1. AgHg2GaTe4 in I-42m: r²SCAN density 6.840 g/cm³, mean distance to the nearest neighbour 2.715 Å, lattice constant a 6.463 Å, lattice constant c 12.66 Å, mean distance from Hg to its 4 nearest neighbours 2.840 Å
2. AlBi₃O in Pm-3m, cubic: r²SCAN density 9.241 g/cm³, mean distance to the nearest neighbour 2.673 Å, lattice constant a 4.938 Å, mean distance from the Al site to its 12 nearest neighbours 3.491 Å